Simulation summary

Task: estimate the r2SCAN meta-GGA result for Cu2LuLaO5 [Cm] (remark: doubtful: the cell and its end members may not have kept one structure).
Answer: mixing energy relative to La2Cu2O5 and Lu2Cu2O5 in the C2/m structure 14.26 meV/atom